According to DFT-HSE06, the Ag5Cu4(010) surface (space group Fmmm, orthorhombic) (t_film = 6.1 Å) has a work function of 4.25 eV. At the DFT-HSE06 level, the BaGe3Sr(001) surface (space group Cmcm, orthorhombic) (t_film = 8.4 Å) shows a work function of 3.09 eV.